Computed values

* In2GaAl3N6 in Cm, -2.25% biaxial strain in the (001) plane: GGA-PBEsol lattice constant a 11.76 Å, lattice constant b 3.172 Å, lattice constant c 7.845 Å, density 5.442 g/cm³, mean distance to the nearest neighbour 1.926 Å, shortest distance from N to its first shell of neighbours 1.858 Å
* TaW in Cmmm: GGA-PBEsol lattice constant a 3.206 Å, lattice constant b 4.572 Å, lattice constant c 4.509 Å, density 18.34 g/cm³, mean distance to the nearest neighbour 2.766 Å, shortest distance from W to another atom 2.766 Å